Simulation summary

[optB88-vdW] ordered MgGa₁.₅Al₀.₅O₄ (C2/m, monoclinic), Vac(O)⁰ (next to 2 Ga and 2 Mg), 28-atom cell, from the pure elements (remark: doubtful: it includes the strain energy of another functional's geometry): defect formation energy = 5.29 eV
[DFT-HSE06] intermetallic WNi₂ (P6/mmm, hexagonal), Vac(W)⁰, 36-atom cell, Ni-rich (remark: doubtful: it includes the strain energy of another functional's geometry): defect formation energy = 4.12 eV
[DFT (LDA)] potassium magnesium tin telluride K₂MgSnTe₄ (I-42m, tetragonal), Vac(K)⁰, 32-atom cell, from the pure elements (remark: doubtful: it includes the strain energy of another functional's geometry): defect formation energy = 3.14 eV
[DFT-r2SCAN] GaAl6As7 (I-4m2), neutral Li interstitial, 28-atom cell, from the pure elements: defect formation energy = 0.59 eV